Calculated properties

Within r2SCAN+rVV10, a neutral N atom on Si's site in clean Si(001)-(2×1) under −1.5% biaxial strain (slab model with a 2.29 nm² lateral cell) (remark: includes a rearrangement of the surface; the dopant has lost some of that site's bonds) is found to have an average bond distance ⟨r⟩ to the surrounding host atoms for N in the second atomic plane of 1.81 Å.